Calculated properties

According to Meep, on r2SCAN with the gap of HSE06, Ba2O6PrSb in R-3 has a polarization contrast ratio of the wire grid at a wavelength of 193 nm of 3.5 dB and a wire-grid pass-axis transmission (193 nm) of 69 %. According to Meep, on r2SCAN, Dy3NiSn3 in C2/m has a polarization contrast ratio of the wire grid at a wavelength of 193 nm of 18.0 dB and a wire-grid pass-axis transmission (193 nm) of 31 %. According to Meep, on r2SCAN+rVV10 with the gap of HSE06, Cs2Re2S5 in R-3c has a polarization contrast ratio of the wire grid at a wavelength of 193 nm of 31.6 dB and a wire-grid pass-axis transmission (193 nm) of 30 %. At the Meep, on r2SCAN+rVV10 level, InZr<sub>3</sub> in P4/mmm, no. 123 shows a polarization contrast ratio of the wire grid at a wavelength of 193 nm of 13.4 dB and a wire-grid pass-axis transmission (193 nm) of 29 %. According to Meep, on r2SCAN with the gap of HSE06, AsCdGePSn in P1, no. 1 has a polarization contrast ratio of the wire grid at a wavelength of 193 nm of 17.4 dB and a wire-grid pass-axis transmission (193 nm) of 32 %. According to Meep, on r2SCAN with the gap of HSE06, AsCdP in I2<sub>1</sub>2<sub>1</sub>2<sub>1</sub>, no. 24 has a polarization contrast ratio of the wire grid at a wavelength of 193 nm of 19.5 dB and a wire-grid pass-axis transmission (193 nm) of 31 %. According to Meep, on r2SCAN with the gap of G₀W₀@r2SCAN, Ba<sub>2</sub>BiNbO<sub>6</sub> in R-3, no. 148 (gap: G0W0, wavelength: 193, period: 100, width: 30, height: 150) has a polarization contrast ratio of the wire grid at a wavelength of 193 nm of 32.0 dB and a wire-grid pass-axis transmission (193 nm) of 25 %. At the Meep, on r2SCAN level, Cu<sub>2</sub>InSn<sub>2</sub> in P4/nmm, no. 129 shows a polarization contrast ratio of the wire grid at a wavelength of 193 nm of 6.2 dB and a wire-grid pass-axis transmission (193 nm) of 26 %. According to Meep, on r2SCAN+U with the gap of HSE06, double perovskite La<sub>2</sub>NiO<sub>6</sub>Ti has a polarization contrast ratio of the wire grid at a wavelength of 193 nm of 35.4 dB and a wire-grid pass-axis transmission (193 nm) of 24 %. At the Meep, on r2SCAN+U with the gap of HSE06 level, nickel germanate in Fd-3m, no. 227 shows a polarization contrast ratio of the wire grid at a wavelength of 193 nm of 20.5 dB and a wire-grid pass-axis transmission (193 nm) of 37 %. According to Meep, on r2SCAN+rVV10, CdCsIn<sub>3</sub> in I4mm, no. 107 has a polarization contrast ratio of the wire grid at a wavelength of 193 nm of -0.6 dB and a wire-grid pass-axis transmission (193 nm) of 16 %. According to Meep, on r2SCAN+rVV10, In4PrRh in Cmcm has a polarization contrast ratio of the wire grid at a wavelength of 193 nm of 12.6 dB and a wire-grid pass-axis transmission (193 nm) of 29 %. At the Meep, on r2SCAN+rVV10 with the gap of HSE06 level, K2Sn2S5 in C2/c shows a polarization contrast ratio of the wire grid at a wavelength of 193 nm of 33.2 dB and a wire-grid pass-axis transmission (193 nm) of 24 %.